With PBEsol, we obtain for a neutral Ge-on-Si antisite (next to 3 Ge, 3 Mo, 2 Si and 2 W) in WMoGe2Si2 in Amm2 (36-atom cell) a density of states N(E) averaged over approximately EF ± 0.4 eV of 0.193 states/eV per atom.
With r2SCAN+D3(BJ), we obtain for the (11-20) surface of Cu6InSn in P-6m2 (13.6 Å film) a density of states N(E) averaged over approximately EF ± 0.2 eV of 0.334 states/eV per atom.
Calculations on a neutral Ti vacancy (V(Ti)) in TiNb2Ge2 in No. 127 (30-atom host supercell, chemical potentials taken from the elemental phases) with WC (remark: doubtful: it includes the strain energy of another functional's geometry) yield a defect formation energy of 3.08 eV.
Calculations on neutral Zn on the Ag site (Zn(Ag)) (site 2 of 3) in Sr2Ag4Zn3In in No. 115 (30-atom host supercell, chemical potentials taken from the elemental phases) with SevenNet-l3i5 (machine-learned potential) yield a defect formation energy of 0.03 eV.
Calculations on Sb substituting for Ca in CaCu3O4 in Cmmm (1 in 4) with BEEF-vdW (remark: doubtful: the moment doesn't fit the electron count, so bands are partly filled on this k-mesh) yield a calculated HOMO-LUMO energy gap ΔEHL of 0.000 eV.
Calculations on the Mg8Pt2Bi3(110) surface in No. 65 (15.3 Å thin film) with r²SCAN yield an E_vac − EF of 3.43 eV.
Calculations on Hf2ZrSnO8 in No. 111 with AM05 yield a calculated bandgap of 3.71 eV.
Calculations on a neutral Ni-on-Ge antisite in Ni3Ge in P63/mmc (24-atom cell) with HSEsol (remark: doubtful) yield a net μ_spin per cell of 9.884 μB.